DFT results

Compound; Space group; Case; Functional; Electron effective mass [mₑ]
Sn2Mg2SbPAs2; P1, no. 1; (1,1) superlattice; MS-B86bl; 0.09